Computed values

formula  space group  theory  result
KClO2 (potassium chlorite)  Cmcm  r²SCAN  quadrupole coupling size (Cl) 99.4 MHz; highest NQR line (Cl) 51.6 MHz; field gradient Vzz (O) 24.5 ×10²¹ V/m²; field gradient's asymmetry (O) 0.39; quadrupole coupling size (O) 15.2 MHz; highest NQR line (O) 4.43 MHz
Ti2Nb2VB6  Cmmm  r²SCAN  quadrupole coupling size (Nb) 29.7 MHz; highest NQR line (Nb) 4.95 MHz; field gradient Vzz (V) -3.91 ×10²¹ V/m²; field gradient's asymmetry (V) 0.85; quadrupole coupling size (V) 4.92 MHz; highest NQR line (V) 0.974 MHz
Sr2ZrPt4Sn3  P-4m2  r²SCAN  quadrupole coupling size (Zr) 28.7 MHz; highest NQR line (Zr) 8.60 MHz
GaSn2Bi  R3m  r2SCAN+rVV10  quadrupole coupling size (Bi) 217 MHz; highest NQR line (Bi) 36.2 MHz
CaZnSbF  P4/nmm  r²SCAN  quadrupole coupling size (Zn) 3.24 MHz; highest NQR line (Zn) 0.971 MHz; field gradient Vzz (Sb) 4.44 ×10²¹ V/m²; field gradient's asymmetry (Sb) 0.00; quadrupole coupling size (Sb) 58.3 MHz; highest NQR line (Sb) 17.5 MHz
NaB6C6N12H30I  R-3  r2SCAN+rVV10  quadrupole coupling size (I) 149 MHz; highest NQR line (I) 44.7 MHz
Rb3K3PuBr8  R-3m  r2SCAN+U  quadrupole coupling size (K) 0.862 MHz; highest NQR line (K) 0.450 MHz
Rh8GeSb2  Immm  r²SCAN  quadrupole coupling size (Sb) 135 MHz; highest NQR line (Sb) 37.7 MHz